Computed values

- underdense amorphous InGaZnO4 of density 5.53 g/cm³, In atom (with a share of the trapped electrons; neighbours O at 2.15, 2.15, 2.15 and 2.47 Å; nearest metal In at 2.75 Å; 2.03 Å from the defect) at an O vacancy (charge 0; the missing O was bonded to 2 In and 1 Ga; nearest metals In at 1.5 Å, In at 2.0 Å, Ga at 2.9 Å, Ga at 3.2 Å and In at 3.2 Å): r²SCAN (remark: a learned potential made the glass) sphere-projected s population difference for the same atom (defective minus defect-free) 0.12
- clean (0001) surface of ruthenium, reaction [C4H9S]* + Hf(OtBu)4 → OtBu* + [C4H9S]Hf(OtBu)3 (Hf(OtBu)4 = tetrakis(tert-butoxo)hafnium) at a full inhibitor layer of butanethiol (bound by BuSH → C4H9S* + ½ H2; 5.7 per nm²), less one molecule per cell,, A = 1.57 nm², P = 10 Pa: transition-state theory on r2SCAN+rVV10 (remark: not checked against measurements; a surface atom is drawn up, over an unknown barrier; an inhibitor lifts off the surface, over an unknown barrier; from a constrained structure, not a true saddle; the final products' energy is unknown; with estimated vibrations) log10 of the net rate per site in s⁻¹ at 150 °C, for this reaction in the absence of competing ones -70.3, log10 of the net rate per site in s⁻¹ at 250 °C, for this reaction in the absence of competing ones -57.9, log10 of the net rate per site in s⁻¹ at 350 °C, for this reaction in the absence of competing ones -49.4
- low quartz (silica), silicon self-interstitial, q = +4, point group C1: PBEsol at r2SCAN's lattice (remark: further local modes may be missing) mean separation of the defect's silicon atom from 2 neighbouring oxygen atoms 1.586 angstrom
- single gas-phase pair of neutral Sr and Bi atoms, best candidate found for the electronic ground state: scalar-relativistic r2SCAN highest occupied one-electron energy level at an internuclear separation of 0.35 Å -3.88 eV, highest occupied one-electron energy level at an internuclear separation of 0.4 Å -2.29 eV, highest occupied one-electron energy level at an internuclear separation of 0.45 Å -2.34 eV, highest occupied one-electron energy level at an internuclear separation of 0.5 Å -3.30 eV, highest occupied one-electron energy level at an internuclear separation of 0.6 Å -3.67 eV, highest occupied one-electron energy level at an internuclear separation of 0.7 Å -4.02 eV
- Si(100)-(2×1), with one H on each dimer atom, reaction Si-H* + MoO2Cl2 → Si-Cl* + MoHO2Cl, 1.18 nm² cell: optB88-vdW//r2SCAN+rVV10 (remark: not checked against measurements) reaction energy with the products still adsorbed, referenced to the separated reactants -0.03 eV, overall reaction energy, separated reactants to separated products 0.49 eV, product desorption energy 0.52 eV
- wurtzite GaN with La on 8.33% of the cation sites, (0001) film at -3% biaxial strain, one quasi-random Ga44La4N48 cell: r2SCAN+rVV10 effective coordination number of gallium 4.0, mean bond length around Ga 1.930 angstrom, effective coordination number of lanthanum 4.0, mean bond length around La 2.294 angstrom, effective coordination number of nitrogen 3.8, mean bond length around N 1.935 angstrom
- CH3CH(CH)CH3(ads) → CH3CH(C)CH3(ads) + H(ads) on Al-terminated γ-TiAl(110): optB88-vdW//rev-vdW-DF2 (remark: not checked against measurements) surface reaction energy ΔE, each adsorbate in its own cell -0.44 eV
- gaseous HfCpCl3, 10 Pa in N2 diluent (100 Pa): unimolecular rate theory on CCSD(T)//PBE0-D3(BJ) (remark: the same calculation in ωB97M-V missed its lab check on main-group rates) log10 of the upper limit to the total single-step unimolecular decomposition rate in s⁻¹ at 100 °C -40.4, log10 of the upper limit to the total single-step unimolecular decomposition rate in s⁻¹ at 200 °C -27.5, log10 of the upper limit to the total single-step unimolecular decomposition rate in s⁻¹ at 300 °C -19.1, log10 of the upper limit to the total single-step unimolecular decomposition rate in s⁻¹ at 400 °C -13.3, temperature at which the upper bound on the total single-step unimolecular decomposition rate constant reaches 0.01 s⁻¹ 745 °C
- reaction cyclo[CH2CH2CH2CHCHCH]* → chd* + H* on Si-terminated C54-TiSi2(111), chd: 1,3-cyclohexadiene: RPBE//rev-vdW-DF2 intrinsic activation energy of the surface step, from the adsorbed reactant 0.98 eV
- (0001) surface of fluorinated α-Al2O3, 15.3 F atoms/nm², ligand transfer F* + Zn(CH3)2 → CH3* + ZnF(CH3), which hands CH3 to a top Al atom (originally bonded to 3 O and 3 F), 1.37 nm² surface cell: ωB97M-V//r2SCAN+rVV10 (remark: r2SCAN+rVV10 missed its lab check on barriers; a surface atom is also pulled from its site; the product has a lower form) overall barrier including desorption (largest rise from any state to a later one) 3.37 eV
- pristine rhodium (111) substrate, O atom (bonded to H and O) of intact adsorbed H2O2, 1.01 nm⁻² coverage: RPBE ΔSCF on r2SCAN+rVV10 geometries (remark: not checked against measurements; at best metastable, as a reacted form is lower) O 1s core-electron binding energy shift (ΔCEBE) relative to O bonded to H and O in the free H2O2 molecule, corrected by adding the adsorbate-free surface's work function -4.25 eV
- Li adatom on porous free-standing graphene lacking one six-atom ring, the 6 dangling-bond edge atoms each capped by one F: RPBE on r2SCAN+rVV10 geometries (remark: the same calculation in r2SCAN+rVV10 missed its lab check) adsorption energy at the most stable site, relative to the isolated atom (positive = bound) 2.49 eV, ΔE_min (ref. adatom on pristine sheet) -1.46 eV
- loss of one Cl atom from adsorbed AlHCl2 to the Co(0001) surface, leaving AlHCl* and Cl*: rev-vdW-DF2 (remark: the path may not begin at the reactant's pose) Al-Cl bond length in the transition state (breaking bond) 2.96 angstrom, imaginary frequency of the transition state (magnitude, rigid slab) 22 cm^-1, Q_ads^TS (Bader, net) -0.02 e, ΔZPE‡ (forward) 0.00 eV
- amorphous Si3N4 with 4.3 NH2 and 4.3 NH per nm², tetrakis(dimethylamido)hafnium adsorbed on a full inhibitor layer of CF3COOH (bound by CF3COOH + NH2* → C2O2F3* + NH3; 3.4 per nm²), 1.16 nm² cell: r2SCAN+rVV10 (remark: not checked against measurements; one patch of a glass that a learned potential made; the slab has a lower form) E_ads of the molecule (negative = bound) -0.87 eV
- bare (-111) surface of the monoclinic polymorph of HfO2, ordered monolayer of the thiol C6HF5S (R-SH → RS* + H*, R = pentafluorophenyl, H* on a surface anion), areal density 2.29 nm⁻², 1-molecule supercell: rev-vdW-DF2 (remark: this kind of calculation missed its lab check; such tilts were far too large) θ_tilt of the chains (vs surface normal) 52 °
- HBr-covered MgO(100) (8.5 HBr/nm², initially bare), 1.41 nm² surface cell: rev-vdW-DF2//r2SCAN+rVV10 (remark: a rebuilt layer, which a real surface needn't reach) shift of the vacuum level from the unmodified surface, relative to the potential deep in the slab 2.22 eV
- gallium nitride [F-43m, cubic], tellurium replacing nitrogen at the intrinsic stacking fault on the (111) plane, charge state +1: HSE06 on r2SCAN geometries (remark: not checked against measurements) dopant segregation energy at the site closest to the fault plane, taken from the side of the polar fault with the lower dopant energy, negative values meaning segregation is favored 0.233 eV, dopant segregation energy at the most favorable site near the fault, taken from the side of the polar fault with the lower dopant energy, negative values meaning segregation is favored -0.079 eV
- tantalum disilicide(10-10) [P6422, hexagonal], outer planes as cut: Si2/Si/Ta2/Si at depths of 0.0/0.7/1.4/2.2 Å: r2SCAN+rVV10//rev-vdW-DF2 (remark: not checked against measurements) workfunction 4.57 eV; vs measured: TaSi2 (P6222): work function 4.71 eV (298 K)
- reaction CH2CHCH2* → CH2CH* + CH2* on Si-terminated PtSi(011) (axes b < a < c): harmonic transition-state theory on optB88-vdW//rev-vdW-DF2 (remark: the same calculation in rev-vdW-DF2 missed its lab check on barriers) log10 k_fwd (s⁻¹) at 200 °C -5.8, log10 k_fwd (s⁻¹) at 300 °C -2.3, log10 k_fwd (s⁻¹) at 400 °C 0.2, log10 of the reverse reaction rate per site in s⁻¹ at unit coverages and 300 °C 2.3
- polar o-HfO2 co-doped on the cation sublattice with Y (6.25%) and Ta (6.25%), fully relaxed (zero stress), one Hf28Y2Ta2O64 SQS realization, single ferroelectric domain, Voigt axes 1 ∥ long lattice vector and 3 ∥ P counted from fluorite: r2SCAN+rVV10 piezoelectric tensor component e33 at fixed internal coordinates 0.62 C/m², internal-strain term of e33 -2.06 C/m², elastic constant C33 without internal-strain relaxation 451 GPa
- fcc Ir(100) roughened by a compact island of about half a monolayer of its own atoms, 118 Å² surface cell: r²SCAN (remark: not checked against measurements) k∥-conserving fraction of electron reflection 0.32, electron band-switching probability on reflection 0.44
- Ag-doped Σ3 (111)[1-10] coherent twin grain boundary of fcc Cu, solute in place of Cu, solute density per area 6.02 nm⁻²: PBEsol + Landauer transport (remark: the same calculation in r2SCAN missed its lab check on pure metals' clean boundaries; the solute hardly binds there; the solute's site lies off the boundary plane; may not be converged) solute-induced increase in specific grain boundary resistance 0.058 fΩ m², specific resistance 0.0847 fΩ m², R̄ 8.62 %, conductance per area from the Landauer formula 1.019 ×10¹⁵ S/m²
- rutile TiO2 supercell (8 formula units) with 4 Ge substituting for Ti, one special quasirandom structure, stress-free, monoclinic Cm, axes of the ideal rutile cell ordered a ≤ b: LDA (remark: not checked against measurements) a-axis length 4.472 angstrom, unit-cell dimension b 4.472 angstrom, cell parameter along the c axis 2.899 angstrom, cell volume divided by the number of formula units 28.99 Å3, largest absolute difference between a cell angle and 90° 0.2 °
- Al2La [Fd-3m], 0.2 at.% excess Al: RPBE + dilute-defect thermodynamics (remark: the same calculation in r2SCAN missed its lab check on diffusion in compounds) effective activation energy for Al vacancy-mediated diffusion at 300 °C (formation + migration) 2.61 eV, effective activation energy for La vacancy-mediated diffusion at 300 °C (formation + migration) 0.77 eV, Arrhenius activation energy of Al antisite-vacancy pair diffusion at 300 °C, including defect formation and migration 1.56 eV, Arrhenius activation energy of La antisite-vacancy pair diffusion at 300 °C, including defect formation and migration 5.92 eV, Q_eff for diffusion via divacancies at 300 °C, E_f + E_m 2.58 eV, effective activation energy for diffusion via the Al interstitial at 300 °C (formation + migration) 2.44 eV